DFT results

monoclinic lanthanum zirconium fluoride LaZrF₇ (No. 11)
functional: r2SCAN+rVV10
total magnetic moment per atom: 0.00 μB per atom

MgAu6Sb (P4/mmm)
functional: r2SCAN+rVV10
total magnetic moment per atom: 0.00 μB per atom

TlCuAu2S2 (Cmce)
functional: HSE06
total magnetic moment per atom: 0.00 μB per atom

LaLu2Pt2 (P3m1)
functional: r2SCAN
total magnetic moment per atom: 0.00 μB per atom

orthorhombic Ca-Ag-Pb compound Ca₂Ag₂Pb (No. 71)
functional: r2SCAN
total magnetic moment per atom: 0.00 μB per atom

orthorhombic BaCl₂
functional: r2SCAN0
total magnetic moment per atom: 0.00 μB per atom

tetragonal SrNa₄SeI₄ (No. 82)
functional: r2SCAN
total magnetic moment per atom: 0.00 μB per atom

tetragonal calcium iron boride CaFe₂B₂ (No. 139)
functional: r2SCAN
total magnetic moment per atom: 0.42 μB per atom